Calculated properties

Formula; Symmetry; Case; Functional; Remark; Result
Mg2Pb5S7; C2/m; neutral point defect S_{i}, 42-atom cell, from the pure elements; DFT (PBEsol); -; formation enthalpy 1.54 eV
(100)-oriented GeHgRb2Se4 surface; I-4; 15.5 Å film; HSE06 hybrid DFT; -; ionisation energy 5.78 eV
SnTi3; I4/mmm; point defect Mg_{Ti} (site 1 of 2), 1 in 27; DFT (PBEsol); -; density of states within about 0.4 eV of the Fermi energy 1.173 states/eV per atom
(11-20)-oriented CoIrO6Sr surface; P312; 5.1 Å film; DFT-LDA; doubtful: it includes the strain energy of another functional's geometry; surface formation energy 1.11 J m-2